Compound; Symmetry; Theory; Optical dielectric constant calculated with r2SCAN
KNa5(O2)3; Amm2; r²SCAN; 2.40